Simulation summary

crystal  space group  theory  result
Ba3Mo2O9  R-3m  vdW-DF-cx  elastic constant C33 176.0 GPa; elastic constant C44 53.32 GPa; Poisson's ratio (Hill average) 0.260; longitudinal speed of sound in a polycrystal 5.533 km/s; transverse speed of sound in a polycrystal 3.152 km/s; elastic Debye temperature 434.2 K
Tl2LiCrH6  P-3m1  DFT-PBEsol  shear modulus (Hill average) 5.23 GPa; Young's modulus (Hill average) 14.43 GPa; elastic constant C11 32.51 GPa; elastic constant C12 12.86 GPa; elastic constant C13 6.72 GPa; elastic constant C33 66.99 GPa